Task: estimate the r2SCAN result for Zn9Be2Ca in #141.
Answer: logarithmic average phonon frequency ω_log in r2SCAN 19.6 meV and λ⟨ω²⟩ (r2SCAN) 169 meV²

Q: What does r2SCAN give for MgZn2-type Tc2Sc?
A: The logarithmic average phonon frequency ω_log in r2SCAN is 12.1 meV, the r2SCAN London penetration depth λL in the clean limit is 73 nm, the r2SCAN superconducting coherence length in the clean limit is 7 nm, the relative spread of the superconducting gap Δk across the Fermi surface in r2SCAN is 48 %, the λ⟨ω²⟩ (r2SCAN) is 433 meV² and the thermodynamic critical field μ₀H_c(T = 0 K) is 410 mT.

Q: What does r2SCAN give for Sn2CdCu5Te4Se4 in #111?
A: The logarithmic average phonon frequency ω_log in r2SCAN is 8.8 meV and the λep⟨(ħω)²⟩ is 24 meV².

Q: What does r2SCAN give for Tb3Al in P63/mmc?
A: The logarithmic average phonon frequency ω_log in r2SCAN is 7.6 meV, the r2SCAN London penetration depth λL in the clean limit is 85 nm, the r2SCAN superconducting coherence length in the clean limit is 48 nm, the relative spread of the superconducting gap Δk across the Fermi surface in r2SCAN is 25 % and the λ⟨ω²⟩ (r2SCAN) is 99 meV².